Computed values

Within PET-OMAD-S (machine-learned potential), Ag2 Cu1 Zr1 (I$\bar{4}$m2) is found to have a minimum optical phonon frequency ω$_{min}$ at the Γ point (imaginary modes negative) of 120.8 cm⁻¹. Within DFT (r2SCAN), Br1 Cl1 K2 (P4/mmm) is found to have a minimum optical phonon frequency ω$_{min}$ at the Γ point (imaginary modes negative) of 48.52 cm⁻¹. Within PET-OMAD-S (machine-learned potential), Sr4 Zn1 (I4/m) is found to have a minimum optical phonon frequency ω$_{min}$ at the Γ point (imaginary modes negative) of 44.09 cm⁻¹. Within PET-MAD-S 1.6 (machine-learned potential), niobium arsenide (P4/nmm) (on the lattice of HfAs) is found to have a minimum optical phonon frequency ω$_{min}$ at the Γ point (imaginary modes negative) of -35.98 cm⁻¹. Within DFT-PBEsol, Cd1 Hg1 Se4 Zn2 (P3m1) (+2.25% shear strain between [11-20] and [1-100]) is found to have a minimum optical phonon frequency ω$_{min}$ at the Γ point (imaginary modes negative) of 21.40 cm⁻¹. Nb2 Ru1 Ta1 W2 (Cmmm) was studied in hybrid DFT (HSE06), where its minimum optical phonon frequency ω$_{min}$ at the Γ point (imaginary modes negative) equals 60.69 cm⁻¹. O6 Sr1 Te1 Zn2 (R$\bar{3}$) was studied in hybrid DFT (HSE06), where its minimum optical phonon frequency ω$_{min}$ at the Γ point (imaginary modes negative) equals 101.6 cm⁻¹. Within MACE-MPA-0 (machine-learned potential), Ba2 Pd1 (I4/mmm) is found to have a minimum optical phonon frequency ω$_{min}$ at the Γ point (imaginary modes negative) of 32.34 cm⁻¹. C1 Ge3 Sn2 (P3m1) (+1.2% biaxial strain in the (10-10) plane) was studied in MACE-MPA-0 (machine-learned potential), where its minimum optical phonon frequency ω$_{min}$ at the Γ point (imaginary modes negative) equals 42.93 cm⁻¹. Within DFT-PBEsol, CsOsF6 (R-3) (+3% uniaxial strain along [1-100], other dimensions held) is found to have a minimum optical phonon frequency ω$_{min}$ at the Γ point (imaginary modes negative) of 17.88 cm⁻¹. Within Stillinger-Weber (force field), Se4 Te1 Zn5 (I$\bar{4}$m2) (+2% biaxial strain in the (100) plane) is found to have a minimum optical phonon frequency ω$_{min}$ at the Γ point (imaginary modes negative) of 55.98 cm⁻¹. Within DFT-PBEsol, Al1 N3 Sc2 (I4/mmm) (+0.75% uniaxial strain along [001]) is found to have a minimum optical phonon frequency ω$_{min}$ at the Γ point (imaginary modes negative) of 143.6 cm⁻¹. Be2 Ge1 P4 Sn1 (I$\bar{4}$) was studied in hybrid DFT (HSE06), where its minimum optical phonon frequency ω$_{min}$ at the Γ point (imaginary modes negative) equals 122.8 cm⁻¹. As4 Ir1 Ni1 Ru2 Sr2 (C222) (-3.6% biaxial strain in the (010) plane, other dimensions held) was studied in DFT (r2SCAN), where its minimum optical phonon frequency ω$_{min}$ at the Γ point (imaginary modes negative) equals 26.03 cm⁻¹. Al3 Ga3 P4 Sb2 (Pmm2) was studied in PET-MAD-S 1.6 (machine-learned potential), where its minimum optical phonon frequency ω$_{min}$ at the Γ point (imaginary modes negative) equals 53.62 cm⁻¹, its orientation-averaged phonon thermal conductivity at 300 K equals 19.49 W/(m K) and its directionally averaged lattice thermal conductivity at 300 K without isotope scattering equals 19.87 W/(m K). Hf4 Si4 Ta1 W3 (I$\bar{4}$2m) (-2.25% biaxial strain in the (001) plane, other dimensions held) was studied in DFT (r2SCAN), where its minimum optical phonon frequency ω$_{min}$ at the Γ point (imaginary modes negative) equals -27.53 cm⁻¹. O11 Ta2 W2 (R$\bar{3}$m) was studied in MACE-MPA-0+D3(BJ) (machine-learned potential), where its minimum optical phonon frequency ω$_{min}$ at the Γ point (imaginary modes negative) equals 39.59 cm⁻¹. C2 P2 Ta3 Ti1 (P3m1) was studied in hybrid DFT (HSE06), where its minimum optical phonon frequency ω$_{min}$ at the Γ point (imaginary modes negative) equals 102.3 cm⁻¹. CdPbTeO6 (P312) (on the lattice of CdSnTeO6) was studied in DFT-PBEsol, where its minimum optical phonon frequency ω$_{min}$ at the Γ point (imaginary modes negative) equals 50.02 cm⁻¹. SrGa3 (R-3m) was studied in PET-OMat-S (machine-learned potential), where its minimum optical phonon frequency ω$_{min}$ at the Γ point (imaginary modes negative) equals 56.77 cm⁻¹. Within PET-MAD-S 1.6+D3(BJ) (machine-learned potential), carbon dioxide (P4$_{2}$/mnm) (at 4 GPa) is found to have a minimum optical phonon frequency ω$_{min}$ at the Γ point (imaginary modes negative) of 144.4 cm⁻¹. Within PET-MAD-S 1.6 (machine-learned potential), Cu5Au (C2/m) is found to have a minimum optical phonon frequency ω$_{min}$ at the Γ point (imaginary modes negative) of 89.43 cm⁻¹. C5 P4 (R3c) was studied in r2SCAN+D3(BJ), where its minimum optical phonon frequency ω$_{min}$ at the Γ point (imaginary modes negative) equals 32.53 cm⁻¹. Hf1 S4 Sn1 (C2/m) was studied in r2SCAN+D3(BJ), where its minimum optical phonon frequency ω$_{min}$ at the Γ point (imaginary modes negative) equals 46.94 cm⁻¹.